First-principles data

C4H8N10O8 [P-1, triclinic], at 1 GPa by SOGGA (remark: doubtful) => harmonic average of the effective mass of holes over crystal directions 5.213 m₀
ZrPtS4 [P2/m], -1% uniaxial strain along [001] by optB88-vdW => harmonic average of the effective mass of holes over crystal directions 0.632 m₀
CaHgKSb [P-43m, cubic] by DFT (LDA) => harmonic average of the effective mass of holes over crystal directions 0.271 m₀
BrClH2O2PbSr [P3m1, trigonal], -0.8% uniaxial strain along [11-20] by GLLB-SC => harmonic average of the effective mass of holes over crystal directions 2.199 m₀
LaLuO3 [P2/c] by DFT-r2SCAN (remark: doubtful) => harmonic average of the effective mass of holes over crystal directions 2.180 m₀
Bi3O2S4Sb [Cm, monoclinic], at 4.5 GPa by DFT-PBEsol (remark: doubtful) => harmonic average of the effective mass of holes over crystal directions 0.838 m₀
B2CrGaO6 [R-3, rhombohedral], +2.25% uniaxial strain along [0001], other dimensions held by AK13 (remark: doubtful) => harmonic average of the effective mass of holes over crystal directions 3.452 m₀
Ca2SiO4 [P21/m] by TM (remark: doubtful) => harmonic average of the effective mass of holes over crystal directions 2.699 m₀
Ca2H2O3 [P-3m1, trigonal], -0.8% uniaxial strain along [11-20] by HLE17 (remark: doubtful) => harmonic average of the effective mass of holes over crystal directions 2.075 m₀
C3In3Sc [P6_3/mmc, hexagonal], on the lattice of ScGa3C3 by DFT-r2SCAN => harmonic average of the effective mass of holes over crystal directions 0.281 m₀
ordered Mg0.4Zn0.6S [Imm2, orthorhombic], +0.5% uniaxial strain along [010] by DFT-r2SCAN => harmonic average of the effective mass of holes over crystal directions 0.553 m₀, energy difference ΔE with respect to the unstrained lattice 0.106 meV per atom, uniaxial normal stress (compression negative) 0.382 GPa
C3H5N9 [P-1, triclinic], +2% biaxial strain in the (001) plane by r2SCAN+D3(BJ) (remark: doubtful) => harmonic average of the effective mass of holes over crystal directions 5.510 m₀
CdIn4P4S [R3m, rhombohedral], +2% biaxial strain in the (0001) plane by DFT-PBEsol => harmonic average of the effective mass of holes over crystal directions 0.117 m₀, energy difference ΔE with respect to the unstrained lattice 7.874 meV per atom, avg. in-plane stress (+ = tension) 2.485 GPa
O2Sc [C2/m, monoclinic], -2.4% biaxial strain in the (001) plane by TASK (remark: doubtful) => harmonic average of the effective mass of holes over crystal directions 2.304 m₀
BaHf2O6Sr [P4/mmm, tetragonal] by DFT-r2SCAN (remark: doubtful) => harmonic average of the effective mass of holes over crystal directions 1.258 m₀
C3H5P3O8 [Cmc2_1, orthorhombic] by mTASK (remark: doubtful) => harmonic average of the effective mass of holes over crystal directions 3.496 m₀
orthorhombic Ba2In2O5 by DFT (LDA) (remark: doubtful) => harmonic average of the effective mass of holes over crystal directions 0.704 m₀
Se2Si [P-3m1, trigonal], +0.75% biaxial strain in the (0001) plane by r2SCAN+D3(BJ) => harmonic average of the effective mass of holes over crystal directions 0.382 m₀, energy difference ΔE with respect to the unstrained lattice 1.524 meV per atom, avg. in-plane stress (+ = tension) 1.492 GPa
BiMoN3 [Ama2, orthorhombic], +1% uniaxial strain along [100] by DFT-PBEsol => harmonic average of the effective mass of holes over crystal directions 0.450 m₀, energy difference ΔE with respect to the unstrained lattice 0.914 meV per atom, uniaxial normal stress (compression negative) 1.952 GPa
C8H8BrNSe2 [P2_1, monoclinic], at 2 GPa by DFT (LDA) (remark: doubtful) => harmonic average of the effective mass of holes over crystal directions 2.306 m₀
B3CsS5 [P1, triclinic], -1.5% uniaxial strain along [100] by optB88-vdW (remark: doubtful) => harmonic average of the effective mass of holes over crystal directions 2.138 m₀
Al5As3Bi3In [P3m1, trigonal] by DFT-HSE06 (remark: doubtful: the gap is so narrow that the bands may be inverted) => harmonic average of the effective mass of holes over crystal directions 0.091 m₀
BiCu2LaO2Se2 [P4mm, tetragonal] by DFT-r2SCAN (remark: doubtful) => harmonic average of the effective mass of holes over crystal directions 1.042 m₀
ordered GaP0.6As0.4 [C2, monoclinic] by DFT-PBEsol => harmonic average of the effective mass of holes over crystal directions 0.161 m₀